First-principles data

a-Ge₂₄Sb₄₀Te₃₆ (at.%) by r2SCAN+rVV10 (remark: a learned potential made the glass) → ρ 5.853 g/cm^3, modulus of elasticity in tension 30.0 GPa, mean coordination number 3.02, average nearest-neighbor bond length 2.801 Å, formation energy E_f 0.0777 eV per atom
a-Al₂O₃–SiO₂–HfO₂ (24.2 mol% Al₂O₃, 41 mol% SiO₂, 34.8 mol% HfO₂) by DFT-r2SCAN (remark: a learned potential made the glass) → dielectric constant κ (static) 8.20